Relaxed structures from a DFT study of the reaction SiHCl3* → SiHCl2* + Cl* on Si-terminated TaSi2(10-12) precovered with 7.9 CH3O per nm²

They can include metastable forms and reference structures, such as a clean host or a free molecule. Learned potentials proposed many of the starting structures, and made any amorphous part.

A slab (C12H36O12Si60Ta27), relaxed in rev-vdW-DF2 with the first 45 atoms held:
147
Lattice="14.3049 0 0 -4.6427 10.6756 0 0 0 27.5" pbc="T T F"
Si 10.787 1.638 6
Si 6.519 2.264 6.038
Si -0.298 5.197 6
Si 9.74 5.822 6.038
Si 2.923 8.755 6
Si -1.344 9.381 6.038
Si 13.721 0.529 6.488
Si 2.636 4.087 6.488
Si 5.857 7.646 6.488
Ta 8.317 0.564 6.88
Si 4.068 1.101 6.86
Ta 11.538 4.123 6.88
Si 7.289 4.66 6.86
Ta 0.454 7.681 6.88
Si 10.509 8.218 6.86
Ta 0.257 3.004 7.31
Ta 3.478 6.563 7.31
Ta 6.698 10.121 7.31
Ta 1.67 0.107 7.74
Ta 4.891 3.665 7.74
Ta 8.112 7.224 7.74
Si 9.069 3.049 7.759
Si -2.015 6.607 7.759
Si 1.205 10.166 7.759
Si 12.182 1.921 8.132
Si 1.098 5.48 8.132
Si 4.319 9.038 8.132
Si 6.761 2.045 8.581
Si 2.493 2.671 8.62
Si 9.981 5.604 8.581
Si 5.714 6.229 8.62
Si -1.103 9.162 8.581
Si 8.935 9.788 8.62
Si 9.695 0.936 9.069
Si -1.389 4.494 9.069
Si 1.831 8.053 9.069
Si 0.042 1.508 9.442
Si 3.263 5.067 9.442
Si 6.483 8.625 9.442
Ta 4.291 0.971 9.461
Ta 7.512 4.53 9.461
Ta 10.733 8.088 9.461
Ta 10.536 3.411 9.891
Ta -0.548 6.97 9.891
Ta 2.672 10.528 9.891
Ta 4.076 7.613 10.248
Ta 11.956 0.503 10.315
Ta 0.861 4.065 10.293
Si 8.271 7.044 10.307
Si -2.827 10.551 10.309
Si 5.062 3.452 10.351
Si 8.148 2.323 10.7
Si 11.395 5.884 10.687
Si 0.288 9.432 10.704
Si 5.971 6.051 11.123
Si 2.695 2.457 11.247
Si 12.77 3.073 11.162
Si 9.191 9.584 11.217
Si 4.896 10.171 11.227
Si 1.695 6.614 11.274
Si 8.881 4.931 11.678
Si -2.213 8.485 11.738
Si 5.66 1.377 11.818
Ta 0.288 1.405 11.984
Ta 6.749 8.501 11.96
Si 10.316 1.9 12.087
Ta 3.553 4.975 12.067
Si -0.744 5.501 12.099
Si 2.419 9.016 12.129
Ta 3.288 0.222 12.398
Ta 9.741 7.367 12.445
Ta 6.517 3.879 12.52
Ta 11.152 4.385 12.801
Si 4.366 7.888 12.829
Si 12.273 0.7 12.894
Ta 7.99 0.819 12.924
Si 0.838 3.847 12.892
Ta 0.044 7.943 12.861
Si 4.133 2.769 13.338
Si 7.392 6.313 13.265
Si -3.735 9.836 13.261
Si 8.791 3.234 13.456
Si -2.318 6.718 13.506
Si 0.904 10.28 13.65
O 7.105 9.899 13.658
Si 13.004 2.836 13.838
Si 5.059 5.89 13.954
Si 2.104 5.343 14.139
O 3.337 1.546 14.292
O 5.49 3.133 14.405
O 8.688 6.806 14.392
O 1.349 6.883 14.507
O 9.857 3.952 14.643
O 8.523 0.346 14.706
O -1.402 7.576 14.711
H 1.481 2.223 14.962
H 2.685 8.416 14.982
C 7.206 9.588 15.05
H 6.537 8.741 15.246
C 2.367 1.692 15.338
H 8.245 9.316 15.293
O 1.065 10.661 15.294
O -0.997 2.726 15.51
C 2.059 7.673 15.495
O 4.871 5.871 15.611
H 6.887 10.457 15.642
H 2.072 0.683 15.658
H 13.94 0.74 15.725
H 10.564 2.27 15.665
O 2.368 4.719 15.67
H 10.188 6.147 15.653
C 9.159 6.531 15.705
C 5.884 2.998 15.772
H 6.318 2.001 15.935
C 10.196 3.288 15.868
H -0.977 5.916 15.93
H -0.801 9.883 15.855
H 6.633 3.777 15.981
C -1.25 6.979 16.008
H 4.417 9.513 15.99
C 4.018 10.544 16.003
H 2.7 7.019 16.103
H 1.329 8.181 16.132
H 2.81 2.257 16.169
H 8.521 5.778 16.194
C 13.573 1.597 16.318
H 6.611 6.81 16.302
H 9.149 7.468 16.291
C 0.073 10.411 16.275
H 5.01 3.163 16.421
H 10.995 3.861 16.36
H 0.465 4.234 16.402
H 9.301 3.237 16.51
H 3.04 10.539 16.512
H 9.362 0.503 16.58
C 5.591 6.543 16.62
H -2.204 7.074 16.552
H -0.474 7.519 16.563
H 4.379 0.686 16.718
C 1.429 4.656 16.733
H 12.658 1.29 16.859
H 5.065 7.469 16.917
H 0.033 1.86 17.069
H 0.507 9.8 17.087
H 1.255 5.652 17.177
H 1.851 4.008 17.519
H 5.659 5.886 17.503
